Calculated properties

crystal	space group	case	functional	transition level above valence band (+2/+1) [eV]	transition level below conduction band (+2/+1) [eV]	transition level above valence band (+1/0) [eV]	transition level below conduction band (+1/0) [eV]
orthorhombic ordered Ga0.5Al0.5N	No. 26	N_Ga defect	HSE	1.04	3.34	2.11	2.26